First-principles data

crystal  space group  method  electron mean free path at 300 K [nm]
YbAl₂Ge₂  P-3m1  phonons alone in PBEsol, at 300 K  18.6